Compound; Symmetry; Case; Theory; Remark; Result; experiment
Y4CuIn; P21/m; (100) surface, 10.4 Å film; HISS; doubtful: it includes the strain energy of another functional's geometry; surface energy 1.10 J/m²; -
TiCuGeSi; P4/nmm, no. 129; (100)-oriented surface, 5.4 Å film; r2SCAN meta-GGA; -; near-Fermi-level density of states (DOS, window half-width ≈ 0.2 eV) 0.602 states/eV per atom; -
Sc₃NiAl₃Si₂; P6̄2m, no. 189; -; DFT (PBEsol); -; computed electronic band gap 0.00 eV; -
zinc indium selenide; P4̄2m, no. 111; -; v2-sregTM; -; average electron effective mass 0.15 m₀; -
Cr₃AgO₈; P1̄, no. 2; vanadium at the Cr position (6-fold site), 1 in 9; HSE06 hybrid DFT; -; "computed largest gap near EF 2.074 eV; computed ε(lowest unoccupied) − ε(highest occupied) 2.074 eV; net spin magnetic moment per cell 8 Bohr magnetons; largest local spin magnetic moment μ_spin 2.544 Bohr magnetons"; -
NbTi₂C₃; P3̄m1, no. 164; (101̄0)-oriented surface, 10.7 Å film; r2SCAN meta-GGA; -; "mean distance to the closest neighbouring atom 2.081 Å; separation of the film's two opposite outermost atomic planes 9.518 Å; shortest interatomic distance 1.990 Å"; -
GeAs₂Te₄; R3̄m, no. 166; In_Te (3-fold site), 1 in 16; r2SCAN+rVV10; -; computed ε(lowest unoccupied) − ε(highest occupied) 0.000 eV; -
elemental rubidium; I4/mmm, no. 139; -; r2SCAN+SOC; -; "near-Fermi-level density of states (DOS, window half-width ≈ 0.2 eV) 0.827 states/eV per atom; mean magnitude of the group velocity on the Fermi surface 8.175 10⁵ m/s"; -
Mn2CoAl; F-43m; -; PBEsol+DMFT; -; "largest long-lived d-shell local moment in the paramagnetic state 3.166 Bohr magnetons; maximum instantaneous local moment of a d shell 3.421 Bohr magnetons"; -
ordered Ta₀.₅Nb₀.₅C; I4₁/amd, no. 141; (001)-oriented surface, 6.7 Å film; HSE06 hybrid DFT; -; near-Fermi-level density of states (DOS, window half-width ≈ 0.2 eV) 0.266 states/eV per atom; -
Ca2CuFeO3Se; P4/nmm; (100) surface, 5.7 Å film; HSE06 hybrid DFT; -; work function φ 3.26 eV; -
RhAg₈; I4/mmm, no. 139; -; PET-OMAD-S (machine-learned potential); -; lowest ω_opt(Γ) (< 0 if imaginary) 101.1 cm⁻¹; -
MgSc₅Ir₄; P4/mmm, no. 123; (101)-oriented surface, 12.3 Å film; r2SCAN+SOC; doubtful: it includes the strain energy of another functional's geometry; surface energy 2.14 J/m²; -
Zr₃VN; C2/m, no. 12; -; r2SCAN meta-GGA; -; near-Fermi-level density of states (DOS, window half-width ≈ 0.4 eV) 0.775 states/eV per atom; -
NbAlC; P4/nmm, no. 129; -; r2SCAN meta-GGA; -; "lattice parameter a 3.170 Å; lattice parameter c 7.801 Å; density ρ 5.587 g/cm³; mean distance to the closest neighbouring atom 2.055 Å; shortest interatomic distance 2.002 Å"; -
wolframite-type gallium orthoniobate; -; -; SevenNet-l3i5 (machine-learned potential); -; compression modulus 185 GPa; -
α-yttrium trialuminide; -; Ga_Al, 1 in 18; LAK; doubtful: it includes the strain energy of another functional's geometry; substitution energy -0.12 eV; -
K₂IrO₄; C2/m, no. 12; -; r2SCAN+D3(BJ); -; "near-Fermi-level density of states (DOS, window half-width ≈ 0.2 eV) 0.414 states/eV per atom; degree of spin polarisation around EF 98.92 %; largest local spin magnetic moment μ_spin 0.410 Bohr magnetons"; -
Sc₂Cu₂Zn₃; C2/m, no. 12; -; r2SCAN+rVV10; -; near-Fermi-level density of states (DOS, window half-width ≈ 0.4 eV) 0.552 states/eV per atom; -
Pu2ZnPd3; R-3m; -; r2SCAN meta-GGA; doubtful: it includes the strain energy of another functional's geometry; ΔE_mix vs. Fd3̄m PuZn₂ and Fd3̄m PuPd₂ -102.6 meV per atom; -
Fe₃Ir₈; C2/m, no. 12; (100)-oriented surface, 4.1 Å film; DFT (PBEsol); -; "near-Fermi-level density of states (DOS, window half-width ≈ 0.2 eV) 1.508 states/eV per atom; degree of spin polarisation around EF 5.67 %; largest local spin magnetic moment μ_spin 2.605 Bohr magnetons"; -
CsAgTeS3; P21/c; (001) surface, 8.2 Å film; r2SCAN meta-GGA; -; VBM depth below vacuum 5.21 eV; -
hexalithium uranate; R3̄m, no. 166; (101̄1)-oriented surface, 5.2 Å film; HISS+SOC; -; computed minimum direct band gap 4.823 eV; -
Ba2Zn4Ga3Ge; C222; Hg substituting for Ga (5-fold site), 1 in 9; PET-OMAD-S (machine-learned potential); -; substitution energy 0.01 eV; -
CrMn₂Si; P4/mmm, no. 123; V_Cr⁰, 32-atom cell; r2SCAN meta-GGA; doubtful: the cells may be in different spin or electronic states, so their differences needn't come from the stated change; "mean outward NN displacement Δr around the defect -0.065 Å; greatest distance moved by any host atom 0.071 Å"; -
W₃B₂; P4/mbm, no. 127; V_W⁰ (4-fold site), 30-atom cell; r2SCAN meta-GGA; -; near-Fermi-level density of states (DOS, window half-width ≈ 0.4 eV) 0.380 states/eV per atom; -
Sr₂CuF₆; Cmce, no. 64; V_Cu⁰, 36-atom cell; r2SCAN meta-GGA; doubtful: the moment doesn't fit the electron count, so bands are partly filled on this k-mesh; "net spin magnetic moment per cell 3.896 Bohr magnetons; largest local spin magnetic moment μ_spin 1.077 Bohr magnetons"; -
ScRu4Sn3; I4/mmm; As substituting for Sn (site 2 of 2), 1 in 12; DFT-LDA; -; near-Fermi-level density of states (DOS, window half-width ≈ 0.4 eV) 0.299 states/eV per atom; -
Hf3ZrAu4In2; Amm2; -; r2SCAN meta-GGA; -; "near-Fermi-level density of states (DOS, window half-width ≈ 0.4 eV) 0.528 states/eV per atom; G_Hill 62.32 GPa; modulus of elasticity (Hill average) 163.3 GPa; ΔE_mix vs. P42/mnm Hf₂Au₂In and P42/mnm Zr₂Au₂In -0.080 meV per atom; isotropic Poisson ratio (VRH) 0.310; longitudinal wave velocity of the polycrystalline aggregate 4.071 km/s"; -
Ti₃GeO₈; P4̄m2, no. 115; V_Ge⁰, 48-atom cell, from the pure elements; DFT (PBEsol); -; defect formation enthalpy ΔHf 11.41 eV; -
roquesite (copper indium disulfide); -; Tl_In, 1 in 8; HSE06 hybrid DFT; -; "computed largest gap near EF 0.941 eV; computed ε(lowest unoccupied) − ε(highest occupied) 0.941 eV"; undoped CuInS2 (I-42d): band gap 1.57 eV
AsSe; Fm-3m; -; DFT (PBEsol); -; near-Fermi-level density of states (DOS, window half-width ≈ 0.4 eV) 0.557 states/eV per atom; -